Computed values

We ran r²SCAN+rVV10//rev-vdW-DF2 on SiI3N(C(CH3)(NCH3))(CH3)* → SiI2N(C(CH3)(NCH3))(CH3)* + I* over NiSi(010), Ni/Si termination, axes b < a < c (remark: not checked against measurements; a lower, chelated state may have been missed) and found that its reaction energy for separately adsorbed reactants and products is -1.79 eV.

We ran r²SCAN+rVV10//rev-vdW-DF2 on CH2CCH* → CHCCH* + H* on Ir(100) (remark: not checked against measurements) and found that its reaction energy for separately adsorbed reactants and products is 0.24 eV.

When the reaction Al(iPr-amd)(CH3)2* → Al(CH3)2* + iPr-amd* on Al/Cu-terminated η2-CuAl(001) (axes b < c < a) (iPr-amd: N,N'-diisopropylacetamidinate) is calculated with optB88-vdW//rev-vdW-DF2 (remark: this method puts whole depositions too far uphill), the reaction energy for separately adsorbed reactants and products is -0.30 eV.